Simulation summary

AgZnCdAlS4 (I-4); CAM-B3LYP; excess enthalpy over a mechanical mixture of I-42m AgZn2AlS4 and I-42m AgCd2AlS4: -1.593 meV atom⁻¹